First-principles data

Compound  Symmetry  Theory  Remark  Result
hexagonal Ti2SeS  P-6m2  PBEsol+SOC  doubtful: it includes the strain energy of another functional's geometry  ΔEf -1.4 eV/atom
monoclinic Co5AgCu2  Pm  EAM (force field)  -  bulk modulus K 142 GPa